| Compound | Symmetry | Case | Method | Remark | Result |
|---|---|---|---|---|---|
| Cl in-diffusion at Co/Si-terminated CoSi(100) | - | 1.3 Cl atoms/nm², from its most stable site on the surface to that 2.15 to 4.3 Å deep | rev-vdW-DF2 | not checked against measurements; a lower route may have been missed; the saddle leads to a state with a displaced host atom | overall activation energy (no ZPE) 9.52 eV; ΔE_ZPE (transition state minus initial state) 0.02 eV; pre-exp. factor (300 °C) 7.4e+11 s⁻¹ |
| F absorbed interstitially beneath the N-terminated (10-11) surface of ε-phase TaN | - | the most weakly bound atom of an adsorbed layer of 4.8 F atoms/nm² (4 per cell), with the others left on the surface, most stable site up to 2.15 Å deep | rev-vdW-DF2 | metastable, as a structure with a displaced host atom lies lower | maximal host-lattice displacement u_max produced jointly by all F atoms in the cell 0.22 Å; total strain energy of the substrate in the simulation cell, arising from all its F atoms 1.69 eV |
| GaAs(110) (clean surface) | - | etch step *Ga + *AsH2 + HCl(g) → *Ga-Cl + AsH3(g) (HCl turning AsH2 into AsH3; once the site has reacted with 2 HCl), 1.35 nm² cell | RPBE//r2SCAN+rVV10 | not checked against measurements; a better way to the gas may need less | desorption energy E_des of the volatile product -0.25 eV |
| [TaO(C2H4NO2)2(OH)2]⁻ in aqueous solution | - | pentagonal bipyramidal, singlet, ligand bound by 2 amine N and 2 carboxyl O; ligand, in any protonation state: glycinate | B3LYP-D4/C-PCM with no outer waters | - | min. Ta–O bond length (ligand carboxyl O) 2.157 Å; longest Ta–O coordination bond length to a carboxyl donor atom 2.167 Å; shortest Ta–N(amine) bond length 2.307 Å; longest bond length from Ta to the ligand's amine N 2.315 Å; bond distance between tantalum and the oxo oxygen 1.802 Å; shortest Ta–OH bond length 2.014 Å |
| wurtzite ZnO | - | Ga incorporated on the Zn sublattice next to a Zn monovacancy, in its lowest form at each charge | DD-r2SCAN | its two charges lie on unlike sites or axes; not checked against measurements | ε(−/0) − Ev 1.30 eV; linear pressure coefficient of ε(0/-1) − E_VBM -8 meV/GPa; ∂(E_CBM − ε(0/-1))/∂P 24 meV/GPa |
| a single Pt adatom on Cu(110) | - | - | transition-state theory on RPBE with r2SCAN+rVV10's prefactor | the same calculation in r2SCAN+rVV10 missed its lab check on barriers; the prefactor is assumed, and may be tenfold off | exchange rate per path with a surface atom at 25 °C 2.5e+07 s⁻¹; exchange rate per path with a surface atom at 100 °C 2.4e+08 s⁻¹; exchange rate per path with a surface atom at 250 °C 3.1e+09 s⁻¹; exchange rate per path with a surface atom at 400 °C 1.3e+10 s⁻¹ |
| Cl_O-doped cubic SrTiO3 (Pm-3m) at 2.08% O-site occupancy (1.0×10^21 cm^-3) | - | periodic array of neutral dopants, at the undoped r2SCAN lattice, no spin-orbit coupling | HSE06 on r2SCAN geometries | not checked against measurements; forms that distort the whole host were lower | EF − EC 0.181 eV |
| HCl* → Cl* + H* on Cl-precovered Ir(111) (7.8 Cl atoms/nm²) | - | 1.03 nm² cell | harmonic transition-state theory on r2SCAN+rVV10//rev-vdW-DF2 | the same calculation in rev-vdW-DF2 missed its lab check on clean surfaces' barriers; the search may have missed a lower arrangement of the layer | lg(k_fwd/s⁻¹) at 200 °C 6.2; lg(k_fwd/s⁻¹) at 300 °C 7.2; lg(k_fwd/s⁻¹) at 400 °C 7.8; log10 of the reverse rate coefficient in s⁻¹ per surface site at 300 °C, for unit coverages of the reacting species 8.3; log10 of the reactive sticking coefficient at 300 °C, neglecting site blocking by the layer -5.2 |
| extra Rh atom in amorphous SiOₓ with x = 1.75 | - | charge +1, mean over cells | DD-PBE0 on r2SCAN geometries | not checked against measurements; the glass is a bond-switching model; an electronic state is unsure | barrier to diffuse 10 Å from its lowest-energy site 2.72 eV |
| a shorted capacitor of tetragonal (P4mm) PbZr0.5Ti0.5O3 (001) between Ag(001) electrodes | - | 16 cation planes thick, ending in (Zr,Ti)O2 below and PbO above, ordered alloy, fcc Ag strained to fit the film, single domain, polarized toward the top interface | RPBE on r2SCAN+rVV10 geometries | the same calculation in HSE06 missed its lab check; sensitive to the k-mesh | electron injection barrier at the electrode from which the polarization points away 1.79 eV; φBn at the interface where P points from the film into the electrode 1.08 eV; p-type SBH (polarization away from the interface) 0.71 eV; φBp at the interface where P points from the film into the electrode 1.42 eV |
| cubic ZnS | - | Ti incorporated on the Zn sublattice, net spin 1 μB at charge +1 and 2 μB at charge 0 | r2SCAN | such values missed their lab check | FWHM at 0 K of the luminescence from electron capture by a centre of charge +1 0.24 eV; emission FWHM at 0 K for hole capture in charge state 0 0.24 eV |
| PbZrO3 | Pbam | Bi incorporated on the Zr sublattice | HSE06 | - | minimum Bi–O interatomic distance in charge state +1 2.06 Å; displacement of Bi from the lattice site in charge state +1 0.07 Å; minimum Bi–O interatomic distance in charge state -1 2.27 Å; displacement of Bi from the lattice site in charge state -1 0.06 Å; minimum Bi–O interatomic distance in charge state -3 2.22 Å; displacement of Bi from the lattice site in charge state -3 0.55 Å |
| zinc-blende SiC | - | Zn incorporated on the Si sublattice, 3C polytype, charge -1, spin 1/2, about C3v symmetry | DD-PBE0 on HSE06 geometries | - | total spin population on the C atoms 0.87 electrons; total spin population on the Si atoms 0.05 electrons; total spin population on the Zn atoms 0.08 electrons |
| Eu:HfO2 in the antipolar Pbca phase, 18.8 cation% Eu, with compensating V_O on 4.69% of O sites | - | stress-free, one quasi-random Hf26Eu6O61 cell | PBEsol | not checked against measurements; a more distorted form of the stress-free antipolar phase is lower | shortest edge length of the pseudo-cubic unit cell 5.101 Å; intermediate pseudocubic lattice parameter 5.138 Å; length of the longest pseudocubic cell edge 5.234 Å |
| C2H4/RuAl(110) with mixed Al/Ru termination | - | - | r2SCAN+rVV10//rev-vdW-DF2 | the same calculation in rev-vdW-DF2 missed its lab check on binding energies; the slab's lower magnetic state isn't used | harmonic Gibbs free energy of adsorption at 10 Pa and 200 °C -0.36 eV; harmonic Gibbs free energy of adsorption at 10 Pa and 300 °C -0.11 eV; harmonic Gibbs free energy of adsorption at 10 Pa and 400 °C 0.13 eV |
| Ga2O3 (amorphous) | - | Ga atom (bonded to 5 O; 3.96 Å from the defect) at interstitial H (charge -1; as a hydroxyl; nearest metals Ga at 2.3 Å, Ga at 2.3 Å, Ga at 2.4 Å, Ga at 2.5 Å and Ga at 2.9 Å) | r2SCAN | such values missed their lab check; a learned potential made the glass; metals trap two of the electrons; includes a lasting rearrangement of the glass | NQCC C_Q for Ga-71 -23.1 MHz; electric field gradient asymmetry parameter 0.25 |
| alpha-Al2O3 | R-3c | Rh on Al's site, charge -1, spin 1/2, about C1 symmetry, nucleus: Rh with 6 O at 2.03 to 2.21 Å, part of the defect and with the most spin | DD-PBE0 on HSE06 geometries | transition-metal guests' couplings missed their lab check; the orbital term is left out, and may be large | Fermi contact hyperfine coupling of ¹⁰³Rh 57.9 MHz; anisotropic ¹⁰³Rh hyperfine constant b (A∥ = a + 2b) -27.3 MHz |
| Nb-O bond breaking by H3PO4(aq) in Nb2O5 modeled as a NbO(OH)2-ONbO(OH)2 cluster | - | 3 further explicit waters, etchant at 1 mol/L, an alternative to the lowest path found, a path on which the metal first binds the new group | ωB97M-V/C-PCM//B3LYP-D4 | this method missed its lab check; rough, as a constrained structure stands in for a saddle; the metal has fewer neighbors than in many solids, so may react far more easily than its film; the metal may hold too few waters; ωB97M-V's barriers on metals are below measured ones; forms with a further bridge, which can be much lower, were left out | Gibbs energy of activation at 25 °C taken as the largest increase from the reactants or any preceding minimum 52.3 kJ/mol |
| inward diffusion of H at the Al-terminated Al3Ti(110) surface | - | 1.4 H atoms/nm², from its most stable site up to 2.15 Å deep to that 2.15 to 5 Å deep | RPBE on rescaled rev-vdW-DF2 geometries | not checked against measurements | overall activation energy (no ZPE) 0.18 eV |
| Si40C44H60 model of a-SiC:H at 42 at% H | - | reaction Si-Si + HBr → Si-Br + H-Si of one molecule with one Si-Si bond, at one 2.39 Å bond picked as typical, with the attacked Si bonded to 1 H, 2 C and 1 Si, and the leaving Si to 2 C and 2 Si at angles of 95°, 115° and 130° to the bond, at the transition state | r2SCAN+rVV10 | the glass is a bond-switching model; the highest of 2 saddles | imaginary-mode wavenumber with the rest of the host held rigid 850 cm⁻¹; Si(attacked)–Si(leaving) distance 2.56 Å; distance of the molecule's bromine atom from the attacked silicon atom 2.99 Å; internuclear distance r from the transferred H to the Br of the attacking molecule 1.91 Å; distance d(Si–H) between the leaving and transferred atoms 2.01 Å |
| indium gallium oxide (amorphous, 1 In per 2 Ga) | - | O atom (bonded to 1 In and 2 Ga; 3.08 Å from the defect) at an O vacancy holding one H (charge +1; as H on metal; the missing O was bonded to 2 Ga; nearest metals Ga at 1.8 Å, Ga at 2.0 Å, Ga at 2.7 Å, In at 3.3 Å and In at 3.6 Å) | LAK on r2SCAN geometries | such values missed their lab check; a learned potential made the glass | electric quadrupole coupling constant C_Q of the O-17 nucleus 4.98 MHz |
| H at an interstitial site in amorphous In-Zn oxide (In:Zn = 1:2 at. ratio) | - | 156-atom sample no. 3 | HSE06 (relaxed in HSE06) | a learned potential made the glass; the activation energy is too high, to judge by measurements | long-range migration enthalpy Em from the ground-state site, q = +1 1.30 eV |
| gaseous SeMe(NHtBu) | - | name: (tert-butylamido)(methyl)selenium | B2GP-PLYP-D3(BJ)//ωB97X-D3(BJ) | not checked against measurements | VIE 8.16 eV |
| ordered AlSb0.125As0.875 | F-43m | Ta incorporated on the Al sublattice, an ordered alloy, on the 16e site with 4 As neighbours at a mean 2.48 Å | r2SCAN with HSE06 band edges | such peaks were too low in GaN | peak photon energy emitted if electron capture by the +1 charge state is radiative 0.77 eV |